{"compound": "tetragonal Ag6ZnAl", "space_group": "P4/mmm, no. 123", "method": "r2SCAN meta-GGA", "states at the Fermi level per eV per atom of its element (Ag 4d)": 0.047, "states at the Fermi level per eV per atom of its element (Zn 3d)": 0.004, "states at the Fermi level per eV per atom of its element (Al 3p)": 0.59}